Computed values

At the the study of adsorption in BEEF-vdW (on RPBE's structures) level, the (100) surface of Zr6C2O (space group Pnnm) (slab: large) shows a BEEF-vdW ensemble uncertainty in the H adsorption energy of 0.11 eV.
According to the study of adsorption in BEEF-vdW (on RPBE's structures), the (0001) surface of Zr2Se (space group P63/mmc) (slab: large) has a BEEF-vdW ensemble uncertainty in the H adsorption energy of 0.08 eV.
At the the study of adsorption in BEEF-vdW (on RPBE's structures) level, a (100)-oriented Cu2SiSe3 surface (space group Imm2) shows a BEEF-vdW ensemble uncertainty in the H adsorption energy of 0.23 eV.
At the the study of adsorption in BEEF-vdW (on RPBE's structures) level, a (210)-oriented Mg2Pb surface (space group Pnma) shows a BEEF-vdW ensemble uncertainty in the H adsorption energy of 0.20 eV, a BEEF-vdW uncertainty in the adsorption energy of CO of 0.13 eV and a standard deviation of E_ads(H) − E_ads(CO) over the BEEF-vdW ensemble of 0.15 eV.